Formula; Space group; Case; Functional; Result
TS geometry for migration of atomic hydrogen into Mo(100); -; the most weakly bound atom of an adsorbed layer of 15.1 H atoms/nm² (12 per cell), with the others left on the surface, between its most stable site on the surface and that up to 2.15 Å deep; rev-vdW-DF2; "H height above the topmost atoms of the clean surface -0.32 Å; distance between H and its nearest H neighbour 1.67 Å; distance between H and the closest Mo atom 1.76 Å; nearest-neighbor H–H distance between this atom and the rest of the layer 1.67 Å; partial charge on H from Bader analysis -0.42 e"
InP; F-43m; ordered alloy with Mn on 1 of 8 In sites, neutral In7MnP8 cell of symmetry F-43m, in tension along [111], other stresses relaxed; r²SCAN; "lateral strain normal to both the tensile axis and [1-10] at 15% elongation -2.6 %; lateral strain normal to both the tensile axis and [1-10] at 17.5% elongation -2.7 %; lateral strain normal to both the tensile axis and [1-10] at 20% elongation -2.6 %; lateral strain normal to both the tensile axis and [1-10] at 22.5% elongation -2.4 %"